Q: What does RPBE give for interstitial diffusion of F along the (113) twin boundary of the C54 phase of TiSi₂ (with a the shortest axis and c the longest) (remark: not checked against measurements; some host atoms leave their sites in the lowest form)?
A: The segregation energy referenced to the identical defect in bulk TiSi₂ (negative values favor segregation) is -2.37 eV.